Q: What does HISS give for the (10-11) facet of Pd2AgSn4 (R-3m, #166) (11.2 Å film) (remark: doubtful: it includes the strain energy of another functional's geometry)?
A: The surface energy is 0.7 J/m2.

Q: What does HSE06 hybrid DFT give for the (100) surface of HfZrCoAs (P21/m) (9.9 Å film) (remark: doubtful: it includes the strain energy of another functional's geometry)?
A: The surface energy is 1.6 J/m2.

Task: estimate the r²SCAN+rVV10 result for the (100) facet of ScRh2Si2 (I4/mmm, #139) (7.9 Å film) (remark: doubtful: it includes the strain energy of another functional's geometry).
Answer: surface energy 2.4 J/m2

Task: estimate the HSE06 hybrid DFT result for the (001) surface of SrIrIn2Ga2 (Pmma) (21.8 Å film) (remark: doubtful: it includes the strain energy of another functional's geometry).
Answer: surface energy 0.9 J/m2

Task: estimate the r2SCAN meta-GGA result for the (100) facet of perovskite gadolinium orthochromite (11.0 Å film) (remark: not the ground state).
Answer: surface energy 1.7 J/m2

Q: What does MACE-MPA-0 (machine-learned potential) give for the (001) surface of GaNbO4 (P2/c) (4.9 Å film)?
A: The surface energy is 0.9 J/m2.

Task: estimate the SevenNet-0 (machine-learned potential) result for the (100) facet of RhCo8 (I4/mmm, #139) (14.9 Å film).
Answer: surface energy 2.5 J/m2

Q: What does r²SCAN+SOC give for the (110) facet of IrGaGe2 (Cmcm, #63) (10.7 Å film)?
A: The surface energy is 1.2 J/m2.